GAM run on Cs2F2I4Mn (space group I4/mmm) finished: net magnetization = 0.35 μ_B/atom
PBEsol run on Al2CoPt (space group P1) finished: net magnetization = 0.10 μ_B/atom
MACE-MPA-0 (machine-learned potential) run on AgBiNi3Pb2 (space group Cm) finished: formation energy per atom = 0.12 eV atom⁻¹
HSE06 run on F6MgMo (space group P-31c) finished: net magnetization = 0.25 μ_B/atom
PBEsol run on Ga3NP2 (space group P3m1) finished: formation energy per atom = -0.25 eV atom⁻¹
r²SCAN run on Ba2IrO4 (space group I4/mmm), +2% (001) biaxial strain finished: strain along the (001) plane normal = -1.186 %
PBEsol run on Ag2CdCs2MgS4 (space group C222), lattice fixed to that of Cs2MgZnAg2S4 finished: strong-absorption edge at α = 10 × 10⁴ cm⁻¹ = 3.063 eV, reflectance at 589 nm = 20.37 %, refractive index at a wavelength of 589 nm = 2.645, extinction coefficient at 589 nm = 0.005, refractive index at a wavelength of 193 nm = 1.777, extinction coefficient at 193 nm = 1.608
SCAN+rVV10 run on GeMnO2 (space group Cmc21), -1% (010) biaxial strain finished: net magnetization = 0.00 μ_B/atom
HSE12 run on Rh2GeAs (space group Pmc21) finished: near-Fermi-level density of states (DOS, window half-width ≈ 0.2 eV) = 0.112 states/eV per atom
PBEsol run on Cl6CsP (space group F-43m) finished: lowest zone-centre optic mode frequency (negative when imaginary) = 42.24 cm⁻¹, ε_∞ (isotropic average) = 2.559, long-wavelength index of refraction (isotropic average) = 1.600, extraordinary minus ordinary refractive index = 0.000
PET-OMat-S (machine-learned potential) run on Ge6O (space group P-31m) finished: volume per atom = 17.9 Å3/atom
r²SCAN run on Ag3CoCu6Al2 (space group Cm) finished: near-Fermi-level density of states (DOS, window half-width ≈ 0.4 eV) = 0.314 states/eV per atom, degree of spin polarisation around E_F = -8.18 %, highest spin magnetic moment among all atomic sites = 1.982 μ_B
BLYP run on C2CdMgO6 (space group R-3), lattice fixed to that of MgFeC2O6 finished: calculated minimum vertical band gap = 4.773 eV
HSE06 run on BaLaO6RuSr (space group F-43m) (remark: not the ground state) finished: volume per atom = 15.4 Å3/atom
PBEsol run on Hf2Cr3Si (space group P63/mmc) finished: near-Fermi-level density of states (DOS, window half-width ≈ 0.4 eV) = 0.892 states/eV per atom
PBEsol run on Co2Cu3Ni2 (space group Imm2), pressure: 4 GPa finished: volume per atom = 10.6 Å3/atom
LDA run on InLuSr2Te4 (space group P2/m), pressure: 3 GPa finished: reflectance at 589 nm = 35.34 %, refractive index at a wavelength of 589 nm = 3.728, extinction coefficient at 589 nm = 0.842, refractive index at a wavelength of 193 nm = 1.011, extinction coefficient at 193 nm = 2.061
r²SCAN run on Cd2MgTe7Zn4 (space group R3m), +1.5% (0001) biaxial strain finished: strain along the (0001) plane normal = -0.988 %
r²SCAN+SOC run on Cu2TiN2 (space group P-3m1) finished: near-Fermi-level density of states (DOS, window half-width ≈ 0.2 eV) = 0.186 states/eV per atom
EAM (force field) run on Co2Cu2MoTa3 (space group P4mm) (remark: doubtful: it relaxed to a cell whose proportions differ from the given one's by over 8%; without LO-TO splitting) finished: highest optical phonon frequency at Γ = 234 cm⁻¹
r²SCAN+rVV10 run on CuAgC8As6 (space group Cm) (remark: doubtful: it includes the strain energy of another functional's geometry) finished: formation energy per atom = 0.70 eV atom⁻¹
HSE06 run on F6NiPd (space group R-3), moments aligned in the same direction finished: highest spin magnetic moment among all atomic sites = 1.752 μ_B
r²SCAN run on Ga2Ge2NY2 (space group I4/mmm) finished: a-axis lattice constant = 4.267 angstrom, unit-cell parameter c = 14.45 angstrom, mass per unit volume = 6.012 g cm⁻³, mean NN distance = 2.383 angstrom, smallest first-neighbour distance of yttrium = 2.288 angstrom, longest Y–neighbour distance in the first coordination sphere = 2.288 angstrom
PET-OMat-S (machine-learned potential) run on Mg4O5Sr (space group C2/m), +3% (001) biaxial strain finished: strain energy per atom = 11.99 meV/atom, mean in-plane stress σ_∥ (positive = tensile) = 5.080 GPa